Calculated properties

According to optB88-vdW, ScMnCo (Imma, #74) (remark: not the ground state; doubtful: it includes the strain energy of another functional's geometry) has a formation energy per atom of -0.32 eV atom⁻¹. At the PBE+D3(BJ) level, Mo3ReS8 (Pmm2, #25) (under biaxial strain of -4.5% in the (010) plane, other dimensions fixed) shows a strain energy E_s of 60.09 meV/atom and a mean in-plane normal stress in the tension-positive convention of -13.46 GPa.